{"formula": "Sn substituted at the Ta position in non-crystalline Ta4N", "case": "mean across local environments, one per site", "xc": "DFT (r2SCAN)", "remark": "not checked against measurements; a learned potential made the glass; some hops don't start from their lowest state; some hops differ from the host atom's; only 2 sites gave a value; sites were chosen for an easy hop of the host's atom", "E_bind to an adjacent Ta vacancy (> 0 for attraction) [eV]": 0.33}
{"formula": "C vacancy with added H near the interface of SiO2 on the polar faces of 4H-SiC", "case": "in the 4H-SiC, 3.8 Å away from interface 1 with SiO2, Si face (0001)", "xc": "TASK", "remark": "one site in one model; the passivant doesn't stay bonded at the defect; the same calculation in HSE06 missed its lab check", "position of the 0/-1 charge transition level relative to the valence-band maximum of 4H-SiC [eV]": 1.99}
{"formula": "alpha-Al2O3", "case": "Mg–C complex (Mg(Al)–C(O)), charge 0, spin 1/2, about C1 symmetry, nucleus: Mg with 5 O at 1.94 to 2.17 Å, part of the defect, 2.44 Å from the atom with the most spin", "xc": "PBEsol on HSE06 geometries", "magnesium-25 quadrupole coupling constant eQV_zz/h [MHz]": 6.93, "net spin within the atom's Voronoi cell [electrons]": 0.028}
{"formula": "a bilayer of BiTeBr (Br-Bi-Te from the bottom) on BiTeBr (Te-Bi-Br from the bottom) sliding from AbC AcB to AbC BaC stacking", "case": "sites lettered from the bottom, anions in capitals", "xc": "optB86b-vdW", "remark": "not checked against measurements; sensitive to the choice of valence shells", "layer-layer binding energy [meV Å⁻²]": 15.40, "sliding energy barrier [meV per unit cell]": 19.46, "areal sliding energy barrier [meV Å⁻²]": 1.235, "max. interlayer shear stress [MPa]": 255}
{"formula": "gas-phase dissociation SiMe3(hfac)⁻ → SiMe3⁻ + hfac", "case": "hfac: hexafluoroacetylacetonato", "xc": "ωB97M-V//ωB97X-D3(BJ)", "remark": "not checked against measurements", "ΔE of dissociation at 0 K [eV]": 5.37}
{"formula": "CoSi", "sg": "P213", "case": "randomly placed interstitial O atoms, 6.2 per 100 lattice sites, begun with parallel moments", "xc": "r2SCAN on PBEsol geometries", "remark": "this functional tends to overestimate metals' moments", "average magnitude of the atomic magnetic moments [μ_B]": 0.11, "highest absolute value of the atom-resolved magnetic moments mi [μ_B]": 1.10}
{"formula": "Cu(111) (clean surface)", "case": "C atom (bonded to 2 H, N and C; one of 2 alike) of intact adsorbed trimethyl(pyrrolidino)silane, at a coverage of 0.67/nm²", "xc": "r2SCAN ΔSCF on r2SCAN+rVV10 geometries", "remark": "its lab check passed, but had no case like this", "C 1s binding energy (referenced to the Fermi level, calibrated to one measured line) [eV]": 285.41}
{"formula": "amorphous gallium zinc oxide with an atomic Ga:Zn ratio of 2:1", "case": "O atom (bonded to 3 Ga; 3.79 Å from the defect) at interstitial H (charge +1; as a hydroxyl; nearest metals Ga at 2.3 Å, Ga at 2.4 Å, Ga at 2.6 Å, Zn at 2.6 Å and Zn at 3.0 Å)", "xc": "DFT (r2SCAN)", "remark": "not checked against measurements; a learned potential made the glass; without the cell's charged background, about 0.2 eV higher per unit of positive charge; with the core hole its sign may differ", "initial-state oxygen 1s core-electron binding energy minus its mean value in the film without defects [eV]": 0.43, "change in the atom's initial-state O 1s binding energy on introducing the defect [eV]": 0.46}
{"formula": "ZrSiO4", "sg": "I41/amd", "case": "Ir on Si's site", "xc": "DFT (r2SCAN)", "iridium Bader net charge at a total defect charge of -5 [e]": -0.12}
{"formula": "reaction Ir(EtCp)(chd)(g) + 1/12 CH3OH(g) → Ir(s) + 13/6 chd(g) + 1/12 CO(g)", "case": "chd: 1,3-cyclohexadiene", "xc": "rev-vdW-DF2", "remark": "this method missed its lab check, putting depositions too far uphill", "electronic energy change of the reaction, ΔE [eV]": 0.13, "reaction Gibbs energy at 200 °C with all gaseous species at partial pressures of 1 bar [eV]": -0.87, "reaction Gibbs energy at 300 °C with all gaseous species at partial pressures of 1 bar [eV]": -1.06, "reaction Gibbs energy at 400 °C with all gaseous species at partial pressures of 1 bar [eV]": -1.25}
{"formula": "interstitial H near the interface of orthorhombic HfO2(100) on amorphous Al2O3", "case": "3.5 Å into the amorphous Al2O3 from interface 1, bonded to 1 O at charge +1, bonded to 2 Al at charge -1, Fermi level at the VBM of orthorhombic HfO2, against H2 molecules", "xc": "DFT (r2SCAN)", "remark": "one site in one model; not checked against measurements", "E_f (q = 0) [eV]": 2.42, "E_f (q = -1) [eV]": 4.19}
{"formula": "pristine TiN(100)", "case": "ordered monolayer of the carboxylic acid C8H8O2 (R-COOH → RCOO* + ½ H2, R = benzyl), Γ = 4.48 molecules nm⁻², 2/cell", "xc": "rev-vdW-DF2", "remark": "this kind of calculation missed its lab check; such tilts were far too large", "mean θ_tilt (tail axis to surface normal) [deg]": 42}
{"formula": "hydroxylated α-cristobalite SiO2(101) (single silanols, 4.9 OH/nm²)", "case": "band of the bend of OH bonded to Si (mixed with the rock of CH3 bonded to C; the higher in wavenumber of 2 such; one mode per cell) at the reacting site after the step O-HfCl3* + tBuOH → O-HfCl2(OtBu)* + HCl (earlier: HfCl4 binds at O-H and loses Cl as HCl), 1.6 nm² supercell", "xc": "DFT-PBEsol", "remark": "such values missed their lab check in r2SCAN+rVV10; the product may have lower forms", "harmonic vibrational frequency [cm^-1]": 1061}
{"formula": "amorphous gallium zinc oxide with an atomic Ga:Zn ratio of 1:5", "case": "Zn atom (neighbours O at 1.90, 1.94, 1.98 and 2.11 Å; nearest metal Zn at 2.92 Å; 2.33 Å from the defect) at interstitial H (charge +1; as a hydroxyl; nearest metals Zn at 2.3 Å, Zn at 2.4 Å, Zn at 2.4 Å, Ga at 2.6 Å and Zn at 3.1 Å)", "xc": "HSE06 ΔSCF on r2SCAN geometries", "remark": "not checked against measurements; a learned potential made the glass; includes a lasting rearrangement of the glass; without the cell's charged background, about 0.2 eV higher per unit of positive charge", "ΔEB(Zn 2p) with respect to the pristine-film Zn average [eV]": -0.06}
{"formula": "H/Ge(100)-(2×1) with H-Ge-Ge-H dimers", "case": "etch step (*Ge)2(*GeH)GeH + HF(g) + H2O(g) → (*Ge)2GeHF + *GeH2 + H2O(g) (HF breaking the Ge-Ge dimer bond, with H2O as the proton's relay), 1.28 nm² supercell", "xc": "HSE06-D3(BJ)//r2SCAN+rVV10", "remark": "not checked against measurements", "total adsorption energy of the two co-adsorbed reactants (negative for exothermic adsorption) [eV]": -0.73}
{"formula": "bare 4H-SiC(11-20)", "case": "N atom (bonded to 2 H and C, and to Si of the surface) of intact adsorbed aniline, at a coverage of 0.93/nm²", "xc": "PBEsol ΔSCF on r2SCAN+rVV10 geometries", "BE(N 1s) relative to E_vac of the surface prior to adsorption (single-line experimental calibration) [eV]": 405.72}
{"formula": "beta-Ga2O3", "sg": "C2/m", "case": "Hf on Ga's site next to Zn on Ga's site, charge 0, on the Ga site with 6 O at 1.94 to 2.07 Å, atom: Hf with 6 O at 1.97 to 2.19 Å, part of the defect", "xc": "HSE06 ΔSCF on r2SCAN geometries", "remark": "such values missed their lab check, which had only other elements; the frozen core may make Hf's shifts 10 to 20% too large", "Hf 4f XPS chemical shift vs. Hf on the Ga site (q = +1) [eV]": -0.57}
{"formula": "cubic GaAs", "case": "vacancy–N complex (Vac(As)–N(As)), total spin moment of 1 μB in the 0 charge state and 0 μB in the -1 charge state, with a metastable structure in the 0 charge state", "xc": "hybrid DFT (HSE06)", "remark": "one charge is never the lowest (negative U); such values missed their lab check", "relaxation energy in charge state -1, from the equilibrium geometry of charge state 0 [eV]": 0.58}
{"formula": "Al2SbAs", "sg": "P-4m2", "case": "interstitial O, an ordered alloy", "xc": "r2SCAN+rVV10 with HSE06 band edges", "remark": "a lower state may be missing", "ZPL (h⁺ capture at q = -2) [eV]": 0.91, "lattice relaxation energy for hole capture by the -2 charge state [eV]": 0.25, "classical hole capture barrier from the configuration coordinate diagram (initial charge -2) [eV]": 0.42}
{"formula": "the aqueous equilibrium [MoO4]²⁻ + C6H6O3 ⇌ [MoO3(C6H5O3)(OH)]²⁻", "case": "ligand, in any protonation state: maltolate", "xc": "ωB97M-V/C-PCM//B3LYP-D4 with no outer waters", "remark": "not checked against measurements, and ωB97M-V/SMD's mean absolute error on binding constants is 9.3 log units", "log10 equilibrium constant (25 °C)": -6.6}
{"formula": "diamond cubic Si", "case": "Si–Bi complex (Si(i)–Bi(Si)), total spin moment of 1 μB in the +2 charge state and 0 μB in the +1 charge state, with a metastable structure in the +2 charge state", "xc": "hybrid DFT (HSE06)", "remark": "one charge is never the lowest (negative U); the pair isn't bound at some charges; such values missed their lab check", "relaxation energy in charge state +2, from the equilibrium geometry of charge state +1 [eV]": 0.28, "relaxation energy in charge state +1, from the equilibrium geometry of charge state +2 [eV]": 0.50}
{"formula": "Mg substituting for Ir at the Σ3 (112)[1-10] symmetric tilt grain boundary in CsCl-type IrAl", "case": "substituting on the most open Ir site, one solute atom per 0.88 nm²", "xc": "DFT (r2SCAN)", "remark": "not checked against measurements", "segregation energy relative to a substitutional site in bulk IrAl (negative = favorable segregation) [eV]": 0.25}
{"formula": "2H-AlN", "case": "Sc–Hf complex (Sc(Al)–Hf(Al)), charge 0, spin 1/2, about C1 symmetry, nucleus: Al with 4 N at 1.88 to 1.89 Å, 5.4 Å from the atom with the most spin", "xc": "DD-PBE0 on HSE06 geometries", "remark": "the isotropic part lacks core polarization", "²⁷Al Fermi contact coupling A_iso [MHz]": 19.4, "²⁷Al dipolar hyperfine coupling b (A∥ = a_iso + 2b) [MHz]": 0.86}
{"formula": "amorphous phase of In-Ga-Zn-O with 5:1:3 cation stoichiometry", "case": "O atom (bonded to 1 In, 1 Ga and 2 Zn; 2.81 Å from the defect) at an O vacancy with one H 2.5 Å away (charge -1; as H on metal; the missing O was bonded to 2 In, 1 Ga and 1 Zn; the metals nearest to the vacant site are In at 1.8 Å, In at 1.9 Å, In at 2.7 Å, In at 3.3 Å and Ga at 3.6 Å)", "xc": "LAK on r2SCAN geometries", "remark": "such values missed their lab check; a learned potential made the glass; it may ionize in a larger cell; metals trap two of the electrons, and in HSE06 such forms are almost never as stable as charge +1; the sign means little, as η is near 1", "¹⁷O QCC (C_Q) [MHz]": -2.12}
{"formula": "AsH3 adsorbed on aminated monoclinic HfO2(001), with 3.8 bridging NH2 and 3.8 bridging OH per nm²", "case": "coverage 0.95 per nm², intact", "xc": "r2SCAN+rVV10", "remark": "the surface is metastable, as it has a lower form", "shortest As(adsorbate)-Hf(surface) bond length [Å]": 3.16, "largest Δr(As–H) upon adsorption [Å]": -0.005}
{"formula": "HF adsorbed on the Rh(111) surface precovered with 11.9 × 10^14 F atoms/cm²", "case": "1.01 nm² surface supercell", "xc": "r2SCAN+rVV10//rev-vdW-DF2", "remark": "the same calculation in rev-vdW-DF2 missed its lab check on clean surfaces; an adsorbed state may be short-lived; the slab's lower magnetic state isn't used; it binds differently on the clean surface", "coverage-induced change in adsorption energy from the clean surface (positive if weaker) [eV]": -0.57}
{"formula": "gaseous Sc(OEt)3", "case": "name: triethoxoscandium", "xc": "ωB97M-V without VV10//ωB97X-D3(BJ)", "μ [D]": 0.39}
{"formula": "TiAl3", "sg": "I4/mmm", "case": "Os on Ti's site", "xc": "optB86b-vdW on r2SCAN geometries", "remark": "not checked against measurements", "Os impurity formation energy, referenced to bulk Os and bulk Ti [eV]": 0.60}
{"formula": "dissociation of adsorbed ZnI2 into adsorbed ZnI and I on Mo(110)", "xc": "RPBE//rev-vdW-DF2", "apparent activation energy relative to the gas-phase reactant [eV]": -2.26}
{"formula": "gaseous SbO2F", "case": "name: fluorodioxoantimony", "xc": "binary-encounter-Bethe (BEB) theory on G0W0 levels//ωB97X-D3(BJ)", "remark": "not checked against measurements", "electron energy at which the ionization cross section peaks [eV]": 92}
{"formula": "non-crystalline Hf2Si2O5N2", "case": "one N2 molecule, at one cell's bottleneck, in a ring of 1 Hf, 5 Si, 4 N and 2 O atoms, centred 2.15 Å from the nearest atom of the undisturbed glass, closest contact N to O 2.32 Å, at the transition state", "xc": "r2SCAN+rVV10", "remark": "a learned potential made the glass; for the intact gas, which may also react with the glass", "harmonic wavenumber ν̃ of the highest-frequency guest mode in a rigid glass matrix [cm^-1]": 2460, "ω_harm of the guest (2nd highest mode, fixed host) [cm^-1]": 350, "3rd highest harmonic frequency from the guest-only partial Hessian [cm^-1]": 330, "rigid-host harmonic frequency ω of guest mode 4 (in descending order of frequency) [cm^-1]": 290, "rigid-host harmonic frequency ω of guest mode 5 (in descending order of frequency) [cm^-1]": 240}
{"formula": "shorted FeCAP made of (001)-oriented Pca21 Hf0.5Zr0.5O2 and W(110) electrodes", "case": "8 cation planes thick, ordered alloy, bcc W strained to fit the film, abrupt single-domain model, polarization counted from cubic fluorite, polarized from bottom to top, with one added H atom in the top electrode, one per 79 Å², neutral cell, planes counted from the interface that the polarization points away from", "xc": "r2SCAN+rVV10", "remark": "not checked against measurements", "average cation Bader charge in cation layer 1 [e]": 2.45, "average cation Bader charge in cation layer 2 [e]": 2.67, "average cation Bader charge in cation layer 3 [e]": 2.67, "average cation Bader charge in cation layer 4 [e]": 2.67, "average cation Bader charge in cation layer 5 [e]": 2.67, "average cation Bader charge in cation layer 6 [e]": 2.67}